First-principles data

According to DD-PBE0 on HSE06 geometries, Ge on N's site in wurtzite AlN in P63mc (charge +1, spin 1, about Cs symmetry, nucleus: Al with 3 N at 1.86 to 1.88 Å and 1 Ge at 2.28 Å, 2.28 Å from the atom with the most spin) (remark: the isotropic part lacks core polarization) has a ²⁷Al isotropic hyperfine coupling constant of 0.61 MHz and an axial part b of the aluminum-27 hyperfine interaction (A∥ = A$_{iso}$ + 2b) of 3.15 MHz.
According to PBEsol on HSE06 geometries, F on O's site in θ-Al2O3 in C2/m (charge 0, spin 1/2, on the O site with 3 Al at a mean 1.79 Å, about Cs symmetry, nucleus: Al with 6 O at 1.84 to 2.01 Å, 3.23 Å from the atom with the most spin, mean of 2 alike) (remark: this charge is never the stable one; the isotropic part lacks core polarization) has a ²⁷Al isotropic hyperfine coupling constant of 38.2 MHz and an axial part b of the aluminum-27 hyperfine interaction (A∥ = A$_{iso}$ + 2b) of 1.30 MHz.